First-principles data

| Compound | Space group | System | Method | Remark | Result |
|---|---|---|---|---|---|
| V2AlC MAX phase | P63/mmc | - | r2SCAN + Boltzmann transport with electron-phonon scattering | this method missed its lab check on Hall coefficients for a constant mean free path; so anisotropic that a polycrystal's value can lie far from the mean | ordinary R_H (B ∥ a, B → 0, 295 K) -2.06 ×10⁻¹⁰ m³/C; low-field ordinary R_H (295 K, H ∥ c) 0.203 ×10⁻¹⁰ m³/C; directional mean of the ordinary Hall coefficient for ω_cτ ≪ 1 at 295 K (R_H < 0 for electrons) -1.30 ×10⁻¹⁰ m³/C; Hall mobility μ_H limited by electron-phonon scattering (T = 295 K, from orientationally averaged quantities) 7.0 cm²/(V s) |
| D019 MgCd3 | No. 194 | r2SCAN structure | PBEsol + Boltzmann transport with a constant relaxation time | the same calculation in r2SCAN missed its lab check on Hall coefficients for a constant mean free path | ordinary R_H (B ∥ a, B → 0, 295 K) 1.30 ×10⁻¹⁰ m³/C; low-field ordinary R_H (295 K, H ∥ c) 1.63 ×10⁻¹⁰ m³/C; directional mean of the ordinary Hall coefficient for ω_cτ ≪ 1 at 295 K (R_H < 0 for electrons) 1.41 ×10⁻¹⁰ m³/C |
| ZrNiGa | No. 189 | r2SCAN structure | r2SCAN + Boltzmann transport with a constant mean free path | this method missed its lab check; so anisotropic that a polycrystal's value can lie far from the mean; numerically unsure, as it hardly conducts in one direction | ordinary R_H (B ∥ a, B → 0, 295 K) -0.549 ×10⁻¹⁰ m³/C; low-field ordinary R_H (295 K, H ∥ c) 45.9 ×10⁻¹⁰ m³/C; directional mean of the ordinary Hall coefficient for ω_cτ ≪ 1 at 295 K (R_H < 0 for electrons) 14.9 ×10⁻¹⁰ m³/C |
| MgAg2In | No. 225 | r2SCAN structure | r2SCAN + spin-orbit coupling + Boltzmann transport with a constant mean free path | the same calculation in r2SCAN missed its lab check; the lattice has imaginary phonons at 295 K in one or more functionals | ordinary R_H (295 K, B → 0) 2.36 ×10⁻¹⁰ m³/C |